First-principles data

Q: What does transition-state theory on optB88-vdW//r2SCAN+rVV10 give for Mo(CO)6 adsorbed on pristine amorphous HfO2 (1.19 nm² periodic slab model) (remark: not checked against measurements; one patch of a glass that a learned potential made)?
A: The Arrhenius activation energy for molecular desorption (250 °C) is 0.98 eV, the log10 of the first-order rate constant for molecular desorption in s⁻¹ at 150 °C is 6.0, the log10 of the first-order rate constant for molecular desorption in s⁻¹ at 250 °C is 8.2, the log10 of the first-order rate constant for molecular desorption in s⁻¹ at 350 °C is 9.7 and the log10 of the first-order rate constant for molecular desorption in s⁻¹ at 450 °C is 10.8.

Task: estimate the transition-state theory on r2SCAN+rVV10 result for tricarbonyl(trimethylenemethane)ruthenium adsorbed on a full inhibitor layer of 1,2-ethanedithiol (bound by ethanedithiol → C2H5S2* + ½ H2; 3.2 per nm²), less one molecule per cell, on clean (0001) surface of ruthenium (1.57 nm² periodic slab model) (remark: not checked against measurements; the inhibitors move aside, over an unknown barrier; with estimated vibrations).
Answer: Arrhenius activation energy for molecular desorption (250 °C) 3.02 eV, log10(A_des / s⁻¹) for molecular desorption at 250 °C 18.2, log10 of the first-order rate constant for molecular desorption in s⁻¹ at 150 °C -17.8, log10 of the first-order rate constant for molecular desorption in s⁻¹ at 250 °C -10.9 and log10 of the first-order rate constant for molecular desorption in s⁻¹ at 350 °C -6.2

Task: estimate the transition-state theory on r2SCAN+rVV10 result for SiH3(NSi2H6) adsorbed on a full inhibitor layer of aniline (bound by aniline → C6H6N* + ½ H2; 2.7 per nm²), less one molecule per cell, on clean (110) surface of tungsten (1.48 nm² periodic slab model) (remark: not checked against measurements; with estimated vibrations).
Answer: Arrhenius activation energy for molecular desorption (250 °C) 3.75 eV, log10(A_des / s⁻¹) for molecular desorption at 250 °C 21.6, log10 of the first-order rate constant for molecular desorption in s⁻¹ at 150 °C -23.2, log10 of the first-order rate constant for molecular desorption in s⁻¹ at 250 °C -14.6 and log10 of the first-order rate constant for molecular desorption in s⁻¹ at 350 °C -8.8

Q: What does transition-state theory on optB88-vdW//r2SCAN+rVV10 give for hydridodimethylaluminium adsorbed on a full inhibitor layer of (dimethylamino)trimethylsilane (bound by SiMe3(NMe2) + H* → SiC3H9* + C2H7N; 2.8 per nm²), less one molecule per cell, on OH-terminated amorphous SiO2 (4.1 OH nm⁻²) (1.45 nm² periodic slab model) (remark: not checked against measurements; one patch of a glass that a learned potential made; the slab has a lower form; with estimated vibrations)?
A: The Arrhenius activation energy for molecular desorption (250 °C) is 0.95 eV, the log10 of the first-order rate constant for molecular desorption in s⁻¹ at 150 °C is 7.6, the log10 of the first-order rate constant for molecular desorption in s⁻¹ at 250 °C is 9.8 and the log10 of the first-order rate constant for molecular desorption in s⁻¹ at 350 °C is 11.2.